First-principles data

| crystal | space group | functional | mixing energy relative to NbCoGe and NbCoSi in the F4̄3m structure [meV atom⁻¹] |
|---|---|---|---|
| Nb₂Co₂SiGe | P4̄m2, No. 115 | OFR2 | 0.311 |